{"compound": "Sc2Ti2ReIn", "space_group": "P4/mmm", "system": "(110) surface", "method": "GGA-PBEsol", "work function φ [eV]": 3.99}
{"compound": "PdSn4", "space_group": "Ccce", "system": "(010) facet", "method": "r²SCAN", "work function φ [eV]": 4.15}